DFT results

rock-salt aluminum antimonide (Fm-3m) by r2SCAN+rVV10 => ρ 5.31 g/cm³, atomisation energy per atom 3.24 eV/atom, electronic density of states at the Fermi level N(E_F) 0.50 per eV per atom [experiment: AlSb (F-43m): density = 4.26 g/cm³ (300 K), cohesive energy = 3.47 eV per atom]
orthorhombic nickel selenite (Pnma) by r2SCAN+U+rVV10 => ρ 5.67 g/cm³
tetragonal Ga5 Mn2 Sc1 (I4/mmm) by r2SCAN => ρ 6.73 g/cm³, formation energy ΔE_cp relative to the most competing phases 6 meV atom⁻¹, atomisation energy per atom 3.45 eV/atom, electronic density of states at the Fermi level N(E_F) 0.30 per eV per atom
monoclinic Al3 Cr3 Li4 O16 Sb2 (Cm) by r2SCAN+U => ρ 4.66 g/cm³, formation energy ΔE_cp relative to the most competing phases -1 meV atom⁻¹
orthorhombic C1 Ga3 N3 Si1 (Pmn2₁) by r2SCAN => ρ 5.47 g/cm³, formation energy ΔE_cp relative to the most competing phases 70 meV atom⁻¹, atomisation energy per atom 4.97 eV/atom
rhombohedral ordered In₀.₅Ga₀.₅As₀.₅P₀.₅ (R3m) by r2SCAN => ρ 4.97 g/cm³, formation energy ΔE_cp relative to the most competing phases 44 meV atom⁻¹, atomisation energy per atom 3.29 eV/atom
tetragonal O4 Ti3 (I4/mmm) by r2SCAN => ρ 4.97 g/cm³, formation energy ΔE_cp relative to the most competing phases 40 meV atom⁻¹, atomisation energy per atom 6.65 eV/atom, electronic density of states at the Fermi level N(E_F) 0.30 per eV per atom
tetragonal O4 Zn2 Zr1 (P4₃22) by r2SCAN => ρ 5.74 g/cm³, formation energy ΔE_cp relative to the most competing phases 92 meV atom⁻¹, atomisation energy per atom 5.30 eV/atom
pyrochlore lutetium titanate by r2SCAN => ρ 7.41 g/cm³, formation energy ΔE_cp relative to the most competing phases 19 meV atom⁻¹, atomisation energy per atom 7.04 eV/atom [experiment: density = 7290 kg/m³]
orthorhombic Na2 O7 Te2 (Imma) by r2SCAN => ρ 5.01 g/cm³, formation energy ΔE_cp relative to the most competing phases -51 meV atom⁻¹, atomisation energy per atom 3.80 eV/atom
orthorhombic Ni2 Si2 Y3 (Pbcm), NM calculation by r2SCAN => ρ 5.51 g/cm³, electronic density of states at the Fermi level N(E_F) 0.82 per eV per atom
Sb2TeSe2 (C2/m) by rev-vdW-DF2 => ρ 5.97 g/cm³, formation energy ΔE_cp relative to the most competing phases 16 meV atom⁻¹
orthorhombic Al1 B4 Ti3 (Pmmm) by r2SCAN => ρ 4.33 g/cm³, formation energy ΔE_cp relative to the most competing phases 38 meV atom⁻¹, atomisation energy per atom 6.21 eV/atom, electronic density of states at the Fermi level N(E_F) 0.35 per eV per atom
monoclinic Ge2 Ru1 Y2 (C2/m) by r2SCAN => ρ 6.83 g/cm³, formation energy ΔE_cp relative to the most competing phases 1 meV atom⁻¹, atomisation energy per atom 5.34 eV/atom, electronic density of states at the Fermi level N(E_F) 0.50 per eV per atom
trigonal Cl6 Mg2 Pb1 (P-31m) by r2SCAN => ρ 3.42 g/cm³, formation energy ΔE_cp relative to the most competing phases 15 meV atom⁻¹, atomisation energy per atom 3.45 eV/atom
ZrNI (R-3m) by r2SCAN+rVV10 => ρ 6.10 g/cm³, formation energy ΔE_cp relative to the most competing phases 13 meV atom⁻¹, atomisation energy per atom 5.73 eV/atom [experiment: ZrNI (FeOCl type, Pmmn): density = 5.31 g/cm³ (X-ray density, X-ray powder diffraction)]
cubic spinel zinc thioaluminate by r2SCAN => ρ 3.27 g/cm³, formation energy ΔE_cp relative to the most competing phases -27 meV atom⁻¹, atomisation energy per atom 4.13 eV/atom [experiment: density = 3.3 g/cm³ (spinel)]
huntite-type neodymium gallium borate by r2SCAN+rVV10 => ρ 5.03 g/cm³, formation energy ΔE_cp relative to the most competing phases 11 meV atom⁻¹
rhombohedral strontium orthoborate (R-3c) by r2SCAN => ρ 4.26 g/cm³, formation energy ΔE_cp relative to the most competing phases -80 meV atom⁻¹, atomisation energy per atom 6.26 eV/atom
Au2ZnGa2 (P-3m1) by r2SCAN => ρ 11.15 g/cm³, formation energy ΔE_cp relative to the most competing phases 61 meV atom⁻¹, atomisation energy per atom 2.97 eV/atom, electronic density of states at the Fermi level N(E_F) 0.24 per eV per atom
YScO3 (Ibca) by r2SCAN => ρ 4.51 g/cm³, formation energy ΔE_cp relative to the most competing phases 38 meV atom⁻¹, atomisation energy per atom 7.16 eV/atom [experiment: YScO3 (perovskite, Pnma): density = 4.931 g/cm³ (from unit-cell volume)]
Cd3BeTe4 (P-43m) by r2SCAN+rVV10 => ρ 5.71 g/cm³, formation energy ΔE_cp relative to the most competing phases 30 meV atom⁻¹, atomisation energy per atom 2.71 eV/atom
CrB-type ScGa by r2SCAN => ρ 4.78 g/cm³, formation energy ΔE_cp relative to the most competing phases -35 meV atom⁻¹, atomisation energy per atom 4.12 eV/atom, electronic density of states at the Fermi level N(E_F) 0.65 per eV per atom
CaCl2-type platinum dioxide by r2SCAN => ρ 11.73 g/cm³, formation energy ΔE_cp relative to the most competing phases -171 meV atom⁻¹, atomisation energy per atom 4.41 eV/atom [experiment: PtO2 (P-3m1): density = 10.2 g/cm³]